## Li$_2$RaSiSe$_4$ in I-42m, #121
DFT-PBEsol results
bulk modulus: 37 GPa

## KGaPbS4 in I-4
PBEsol+D3(BJ) results
bulk modulus: 19 GPa

## Ag4PbBi in F-43m
SevenNet-l3i5 (machine-learned potential) results
bulk modulus: 65 GPa

## RuNiAl intermetallic in Cmcm, #63
MACE-MPA-0 (machine-learned potential) results
bulk modulus: 178 GPa

## SrIn in R-3m, started as CuPt type
DFT-PBEsol results
bulk modulus: 25 GPa

## Al$_2$SSe$_2$ in P-3m1, #164
r2SCAN+rVV10 results
bulk modulus: 41 GPa

## Ca$_8$Co intermetallic in Fm-3m, #225
HISS results
bulk modulus: 18 GPa

## lithium zinc gallium oxide (LiZn$_2$GaO$_4$) in I-42m, #121
MACE-MPA-0 (machine-learned potential) results
bulk modulus: 110 GPa

## zinc gold phosphide (ZnAu$_5$P) in P4/mmm, #123
DFT-PBEsol results
bulk modulus: 142 GPa

## FePd$_8$ intermetallic in I4/mmm, #139
SevenNet-0 (machine-learned potential) results
bulk modulus: 157 GPa

## InAl$_3$N$_3$P in Cm, #8
DFT-r2SCAN results
bulk modulus: 102 GPa

## Pt$_3$PdIn$_2$ intermetallic in P4/mmm, #123
DFT-PBEsol results
remark: doubtful: the cell is unstable against strain in DFT
bulk modulus: 188 GPa

## rubidium lithium mercury selenide (RbLiHgSe$_2$) in I-4m2, #119
SevenNet-0 (machine-learned potential) results
bulk modulus: 18 GPa

## MgLuAg$_2$ intermetallic in P4/mmm, #123
DFT-r2SCAN results
bulk modulus: 72 GPa

## Pt$_3$RhCo$_6$ intermetallic in P3m1, #156
MACE-MPA-0 (machine-learned potential) results
bulk modulus: 223 GPa

## LaSc$_5$SiSe$_3$S$_2$ in Cm, #8
PET-OMat-S (machine-learned potential) results
bulk modulus: 78 GPa

## LaIrSbO6 in P312
MACE-MPA-0 (machine-learned potential) results
bulk modulus: 130 GPa

## C$_6$H$_4$BClF$_3$AsO$_2$ in C2/c, #15
SevenNet-0+D3(BJ) (machine-learned potential) results
bulk modulus: 11 GPa

## sodium tin molybdenum nitride (Na$_2$SnMoN$_4$) in I-4, #82
PET-OMat-S (machine-learned potential) results
bulk modulus: 68 GPa

## CSe2 in Cmce, at 4 GPa
rVV10 results
bulk modulus: 30 GPa

## CaScSb2 in I4/mmm
DFT-PBEsol results
bulk modulus: 40 GPa

## MgZnIn2 in R-3m
DFT-HSE06 results
bulk modulus: 47 GPa

## cobalt germanide (Co$_5$Ge$_3$) in Cmmm, #65
PET-OMat-S (machine-learned potential) results
bulk modulus: 181 GPa

## Sc$_4$SiSe$_3$ in Cmmm, #65
PET-OMat-S (machine-learned potential) results
bulk modulus: 79 GPa